DFT results

Within HSE03, Ag6AsPSe8 (Pm) (remark: doubtful: it includes the strain energy of another functional's geometry) is found to have an energy of mixing from Ag3PSe4 and Ag3AsSe4 in the Pmn21 structure of 0.506 meV/atom.